DFT results

At the rev-vdW-DF2//r2SCAN+rVV10 level, SiH₂I₂(ads) on a-SiO₂, Si-CH₃ site density 4.1 /nm² (coverage 0.69 per nm², intact) (remark: not checked against measurements; one small patch, and a learned potential made the glass) shows an adsorption energy (negative if bound) of -0.49 eV.